Computed values

[HSE03] CaTi2N3 (space group Immm): cell volume per atom = 12 Å3/atom
[r²SCAN] PbSn2SSe2 (space group P-3m1): cell volume per atom = 27 Å3/atom
[PBEsol] Sc3AlSi2 (space group Immm): cell volume per atom = 18 Å3/atom
[r2SCAN+rVV10] MnPd2PtO6 (space group Cmmm): magnetic moment per atom = 0.5 μB/atom
[r2SCAN+SOC] LaYBi2 (space group R-3m): formation energy per atom = -1.2 eV per atom
[LDA] HfZr2TiN2 (space group Amm2) (remark: doubtful: it includes the strain energy of another functional's geometry): formation energy per atom = -1.7 eV per atom
[MACE-MPA-0 (machine-learned potential)] V3C2N (space group Immm), +1.5% biaxial (001) strain at constant perpendicular cell length: lowest ω_opt(Γ) (< 0 if imaginary) = 50.91 cm-1
[PBEsol] V6InSb (space group Pm-3): lowest ω_opt(Γ) (< 0 if imaginary) = 95.48 cm-1
[PET-OMat-S (machine-learned potential)] L12 Mn3Ge, -2% (001) biaxial strain: lowest ω_opt(Γ) (< 0 if imaginary) = 194.6 cm-1
[HSE06] VCo3S4 (space group P-43m): cell volume per atom = 17 Å3/atom
[PET-OMat-S (machine-learned potential)] ordered Cd0.5Mg0.5S0.5Se0.5 (space group Cm): bulk modulus B_0 = 48 GPa
[r²SCAN] TaB4 (space group P63/mmc): formation energy per atom = -0.2 eV per atom
[r²SCAN] BaPo (space group Fm-3m): cell volume per atom = 47 Å3/atom
[M11-L] Ca2AuP (space group Fm-3m): conduction-band effective mass = 0.27 m0
[PBEsol+D3] HgSb2Se2Cl2 (space group C2/m), +1.6% (001) biaxial strain: calculated energy gap = 0.8 eV
[MACE-MPA-0 (machine-learned potential)] BaAg2Zn (space group R-3m): elastic stiffness c44 = 10.79 GPa, Poisson's ratio (Hill) = 0.298, polycrystalline longitudinal elastic wave velocity v_l = 2.808 km s⁻¹, transverse acoustic velocity v_T in polycrystalline form = 1.507 km s⁻¹, θ_D^el = 166.5 K
[MACE-MPA-0 (machine-learned potential)] BaSm2O3 (space group P-3m1): Hill shear modulus = 52.37 GPa, VRH Young's modulus = 134.5 GPa, elastic stiffness c11 = 181.1 GPa, elastic stiffness c12 = 73.06 GPa, elastic stiffness c13 = 70.96 GPa, elastic stiffness c33 = 148.8 GPa
[r²SCAN] scheelite-type BaWO4, +2% (001) biaxial strain: a-axis length = 5.757 Å, cell length c = 12.43 Å, mass per unit volume = 6.209 g/cm3, mean nearest-neighbor separation = 1.944 Å, minimum first-shell coordination distance d_min of Ba = 2.735 Å, maximum first-shell bond length around barium = 2.854 Å [lab value: unstrained BaWO4 (tetragonal, I41/a): a = 5.64, c = 12.689 Å, density 6.4 g/cm³]
[GW (G0W0@r2SCAN)] C2BiO3 (space group C2/m): calculated energy gap = 4.2 eV
[RS-DDH] ScSbO4 (space group Cmmm), -0.8% [010] uniaxial strain: calculated energy gap = 3.8 eV
[HSE06] MgSc2C (space group R-3m) (remark: without LO-TO splitting): maximum zone-center phonon frequency (no LO-TO splitting) = 493 cm-1
[SevenNet-0 (machine-learned potential)] Mg3Sc4Cu (space group P4/mmm) (remark: doubtful: it relaxed to a cell whose proportions differ from the given one's by over 8%): lowest ω_opt(Γ) (< 0 if imaginary) = 59.30 cm-1
[r²SCAN] ordered Cd0.25Zn0.25Hg0.5S0.25Te0.75 (space group Amm2), -2.4% biaxial (001) strain at constant perpendicular cell length (remark: without LO-TO splitting): maximum zone-center phonon frequency (no LO-TO splitting) = 252 cm-1
[PBEsol] Ba4Li3AgSb4 (space group Imm2): cell volume per atom = 31 Å3/atom